When Bi12Mn6Mg6BaCs5 (space group Pmm2) is calculated with r2SCAN, the crystallographic density D_x is 6.20 g cm⁻³, the formation energy with respect to competing phases is 24 meV/atom, the cohesive energy per atom is 2.50 eV/atom and the density of states at the Fermi level is 0.20 per eV per atom.
We ran r2SCAN on the Ga2Mg2AgNOF12(010) surface (space group Cm) and found that its surface energy γ is 0.76 J m-2.
We ran r2SCAN on CuNiF7 (space group C2/c) and found that its ΔH_f is -1.60 eV/atom.
We ran r2SCAN+U on CrF3 (space group Imma) and found that its magnetic moment per atom is 0.00 μB/atom.
When Mn2Zn9Cd4Ge3S18 (space group P3m1) is calculated with HSE06, the calculated lowest direct bandgap is 1.67 eV.
We ran r2SCAN+rVV10 on Bi2TeSe6 (space group P-1) and found that its calculated band gap is 0.00 eV.
We ran r2SCAN+rVV10 on Cu3WSe5 (space group C2) and found that its magnetic moment per atom is 0.00 μB/atom.
We ran r2SCAN+rVV10 on AgAt (space group F-43m) and found that its modulus of elasticity in shear is 4 GPa and its Young's modulus (Y) is 10 GPa.
We ran r2SCAN on NiCa2LiN2 (space group P4_2/mnm) and found that its ΔH_f is -0.76 eV/atom.
We ran r2SCAN on Ti2Hf5B2 (space group P-6m2) and found that its magnetic moment per atom is 0.00 μB/atom.
We ran r2SCAN on CdTeO2F2 (space group P2/c) and found that its magnetic moment per atom is 0.00 μB/atom.
We ran r2SCAN+rVV10 on Pt2TeSe4 (space group C2/m) and found that its volume per atom is 22.7 A^3/atom.
When ZrV2S5 (space group P-1) is calculated with r2SCAN+rVV10, the calculated band gap is 0.40 eV.
We ran r2SCAN+rVV10 on ZrAu2AsP (space group Pmm2) and found that its crystallographic density D_x is 9.72 g cm⁻³, its formation energy with respect to competing phases is 87 meV/atom, its cohesive energy per atom is 4.59 eV/atom and its density of states at the Fermi level is 0.35 per eV per atom.
We ran PET-OMat, harmonic, on a structure that the potential relaxed and DFT didn't on Al2InMn (space group P4/nmm) and found that its frequency of the softest zone-centre optic mode with a machine-learning interatomic potential (negative when imaginary) is 3 cm-1, its highest Γ-point phonon frequency without LO-TO splitting (machine-learning potential) is 377 cm-1, its lowest phonon frequency at cell-doubling wavevectors from a machine-learning potential (negative if imaginary) is 1 cm-1, its imaginary soft-mode frequency from an ML potential (most negative value, 0 if none) is 0 cm-1, its upper limit of the phonon spectrum predicted by an ML potential is 404 cm-1 and its mean phonon frequency ⟨ω⟩ (MLIP) is 196 cm-1.
We ran r2SCAN+U on Os4Cu3O12 (space group Im-3) and found that its maximum on-site magnetic moment is 0.84 μB, its net magnetization is 0.00 T and its absolute spin polarisation at the Fermi level is 0.00 %.
We ran r2SCAN on Mn3Y2Si (space group R-3m) and found that its volume per atom is 19.1 A^3/atom.
When W4Si3 (space group P4mm) is calculated with r2SCAN, the ΔH_f is -0.20 eV/atom.
When Ni2SbTe (space group P-6m2) is calculated with r2SCAN, the volume per atom is 17.7 A^3/atom.
When Fe2CoGeTe2 (space group R3m) is calculated with r2SCAN, the bulk modulus K is 38 GPa.
We ran r2SCAN+U+rVV10 on AuCrO2 (space group R-3m) and found that its magnetic moment per atom is 0.00 μB/atom.
When Ti8Mg6N7 (space group P-31m) is calculated with r2SCAN, the bulk modulus K is 111 GPa.
When AlHf3N5 (space group C2/m) is calculated with r2SCAN, the volume per atom is 11.9 A^3/atom.
We ran r2SCAN on Sc4C2SBrCl (space group P63mc) and found that its volume per atom is 18.3 A^3/atom.
In experiments on Ni4Fe (Fm-3m), the work function is 5 eV. We ran r2SCAN on the Ni4Fe(001) surface (space group I4/m) and found that its E_vac − E_F is 4.77 eV.
When Sr3C4Te (space group C2/m) is calculated with HSE06, the calculated band gap is 1.58 eV.
We ran r2SCAN+rVV10 on NbRuO5 (space group P4/nmm) and found that its volume per atom is 13.6 A^3/atom.
We ran r2SCAN+DMFT at 600 K with a fixed double counting on Sc2MgFeRh2 (space group P-3m1) (double counting: fixed, bands: r2scan, kelvin: 600) and found that its share of the density of states projected onto magnetic ions at the poorer gap edge in dynamical mean-field theory (0 if there is no gap or a wide band sets it) is 0.00 %.
We ran r2SCAN+rVV10 on HfInScS5 (space group P-1) and found that its magnetic moment per atom is 0.00 μB/atom.
When V2Cr4Ga3N3 (space group Cmcm) is calculated with r2SCAN, the maximum on-site magnetic moment is 2.40 μB, the net magnetization is 0.00 T, the absolute spin polarisation at the Fermi level is 0.00 % and the ferromagnetic stabilization energy relative to the lowest competing magnetic order is -108 meV per magnetic atom.
We ran r2SCAN+rVV10 on Li26AgBi9 (space group P-62m) and found that its magnetic moment per atom is 0.00 μB/atom.
When MnFe3F10 (space group P1) is calculated with r2SCAN+U, the maximum on-site magnetic moment is 4.14 μB, the net magnetization is 0.00 T and the ferromagnetic stabilization energy relative to the lowest competing magnetic order is -86 meV per magnetic atom.